formula & space group & case & method & result \\
\hline
Ca$_2$ZrFeO$_6$ & Fm$\bar{3}$m & at the lattice parameters of Ba$_2$ZrFeO$_6$ & PBEsol & electronic density of states near the Fermi level (within about 0.2 eV) 0.378 states/eV per atom; electron spin polarization in an energy window around E$_F$ -99.95 %; maximum local spin moment 1.656 μ_B \\
Hf2V3Cu & R-3m & - & WC & electronic density of states near the Fermi level (within about 0.2 eV) 1.109 states/eV per atom \\
Ba$_2$ZnIn$_3$ & Cm & - & r2SCAN+SOC & electronic density of states near the Fermi level (within about 0.2 eV) 0.455 states/eV per atom \\
Pt$_2$AuAl & P4/mmm & at the lattice parameters of Pt$_2$CuAl & HSE12 & electronic density of states near the Fermi level (within about 0.2 eV) 0.109 states/eV per atom \\
Ti$_3$Co$_2$Ir$_3$ & P$\bar{6}$2m & under uniaxial strain of -3.6% in the [0001] direction, other dimensions fixed & r2SCAN+SOC & electronic density of states near the Fermi level (within about 0.2 eV) 0.924 states/eV per atom; strain energy 19.95 meV atom⁻¹; uniaxial stress (tension positive) -13.49 GPa \\
SrAg2Au2 & I4/mmm & - & PBEsol & electronic density of states near the Fermi level (within about 0.2 eV) 0.397 states/eV per atom; directionally averaged bare plasma frequency 5.304 eV; unscreened plasma energy in the basal plane 4.542 eV; intraband plasma frequency ω$_p$ (E ∥ c) 6.568 eV; mean ρ$_0$ × λ over crystal directions 14.78 10⁻¹⁶ Ω m²; (ρλ)_ab 19.82 10⁻¹⁶ Ω m² \\
VMo$_5$ & Cmmm & - & LDA (VWN) & electronic density of states near the Fermi level (within about 0.2 eV) 0.556 states/eV per atom \\
BaSr$_4$Ca & P4/mmm & - & PBEsol & electronic density of states near the Fermi level (within about 0.2 eV) 1.219 states/eV per atom; Hill-averaged shear modulus G$_H$ 5.99 GPa; VRH Young's modulus 15.44 GPa; c$_{11}$ 13.73 GPa; c$_{12}$ 11.94 GPa; c$_{13}$ 10.50 GPa \\